When N trapped at a vacancy in Ta (Im-3m) (vacancies in equilibrium, under 1 bar each of NH3 and H2, if no compound forms) is calculated with PBEsol on rescaled r2SCAN geometries (remark: not checked against measurements; beyond the dilute limit, so only a formal value), the log10 of the nitrogen solubility (atoms per host atom) at 800 °C is -1.8.